First-principles data

At the PBEsol level, GaAl₂P₃ (No. 44) shows a formation energy of -0.51 eV/atom.
According to PBEsol, ordered K₀.₅Li₀.₅S (No. 194) has a formation energy of -0.92 eV/atom.
According to PBEsol, a two-dimensional (2D) nanosheet of MgCl₂ (magnesium chloride) has a formation energy of -1.93 eV/atom.
At the PBE level, Mg₂CuZnO₄ (No. 160) shows a formation energy of -1.71 eV/atom.
According to PBEsol, FeCoPtNi (No. 47) has a formation energy of -0.13 eV/atom.
According to SCAN, PbCaRu₂O₆ (No. 121) (remark: doubtful: it includes the strain energy of another functional's geometry) has a formation energy of -1.58 eV/atom.
At the TPSS level, Ta2Nb3C5 (C2/m) (remark: doubtful: it includes the strain energy of another functional's geometry) shows a formation energy of -0.70 eV/atom.
According to SevenNet-0 (machine-learned potential), GeSiO₃ (No. 38) has a formation energy of -1.88 eV/atom.